Computed values

triclinic Cu(C2SO4F3)2·4H2O (space group #2)
functional: HSE
calculated VBM–CBM gap: 4.63 eV

rhombohedral Mg1 O6 Pt1 Sr3 (space group #167)
functional: r2SCAN with spin–orbit coupling
spin-splitting energy ΔE (VB): 0.00 meV
valence-band spin-splitting constant: 0.00 eV Å
conduction-band spin splitting: 0.00 meV
spin-splitting parameter α of the conduction band: 0.00 eV Å

tetragonal Cd1 Hg2 Mg1 S4 (space group #121)
functional: r2SCAN+rVV10
K_0: 62 GPa

orthorhombic Hf1 Rh6 Sc5 (space group #65)
functional: r²SCAN
mean atomic volume: 16.7 Å3/atom